First-principles data

BaSn2 intermetallic (P-3m1, no. 164) by r²SCAN → electrons per atom (filled shells, Ba 5p) 6.0, band centre from the Fermi level (filled shells, Ba 5p) -14.49 eV, electrons per atom (filled shells, Sn 5s) 1.6, band centre from the Fermi level (filled shells, Sn 5s) -7.66 eV, electrons per atom (filled shells, Sn 5p) 3.1, band centre from the Fermi level (filled shells, Sn 5p) -2.75 eV
La2Ru2In3 intermetallic (P-1, no. 2) by r²SCAN → electrons per atom (filled shells, La 5d) 2.2, band centre from the Fermi level (filled shells, La 5d) -2.45 eV, electrons per atom (filled shells, La 4f) 0.3, band centre from the Fermi level (filled shells, La 4f) -1.62 eV, electrons per atom (filled shells, Ru 4d) 7.4, band centre from the Fermi level (filled shells, Ru 4d) -1.97 eV
lanthanum cobalt silicide (LaCo3Si2) (Imma, no. 74) by r²SCAN → electrons per atom (filled shells, Si 3p) 2.9, band centre from the Fermi level (filled shells, Si 3p) -3.96 eV
barium lanthanum copper sulfide (BaLaCuS3) (Pnma, no. 62) by r²SCAN → electrons per atom (filled shells, Ba 5p) 6.0, band centre from the valence band top (filled shells, Ba 5p) -12.72 eV, electrons per atom (filled shells, La 5d) 1.8, electrons per atom (filled shells, La 4f) 0.2, band centre from the valence band top (filled shells, La 4f) -1.77 eV, electrons per atom (filled shells, Cu 3d) 9.8
MgNiSi2O6 (C2/c) by r2SCAN+U → electrons per atom (filled shells, Ni 3d) 8.2, band centre from the valence band top (filled shells, Ni 3d) -2.05 eV, electrons per atom (filled shells, Si 3p) 0.9, band centre from the valence band top (filled shells, Si 3p) -5.03 eV, electrons per atom (filled shells, O 2p) 5.2, band centre from the valence band top (filled shells, O 2p) -3.26 eV
magnesium platinum germanide (Mg8Pt2Ge) (C2/m, no. 12) by r²SCAN → electrons per atom (filled shells, Pt 5d) 9.5, band centre from the Fermi level (filled shells, Pt 5d) -3.52 eV, electrons per atom (filled shells, Ge 4s) 1.8, band centre from the Fermi level (filled shells, Ge 4s) -8.60 eV, electrons per atom (filled shells, Ge 4p) 4.4, band centre from the Fermi level (filled shells, Ge 4p) -2.67 eV
TlSe-type In0.5Ga0.5Te by r2SCAN+rVV10 → electrons per atom (filled shells, In 5s) 1.8, band centre from the Fermi level (filled shells, In 5s) -3.93 eV, electrons per atom (filled shells, In 5p) 1.2, electrons per atom (filled shells, Ga 4s) 1.2, band centre from the Fermi level (filled shells, Ga 4s) -7.32 eV, electrons per atom (filled shells, Ga 4p) 1.9
Ge(SeO3)2 (P2_1/c, no. 14) by r²SCAN → electrons per atom (filled shells, Ge 4s) 0.6, band centre from the valence band top (filled shells, Ge 4s) -8.40 eV, electrons per atom (filled shells, Ge 4p) 1.0, band centre from the valence band top (filled shells, Ge 4p) -5.38 eV, electrons per atom (filled shells, Se 4p) 2.1, band centre from the valence band top (filled shells, Se 4p) -4.51 eV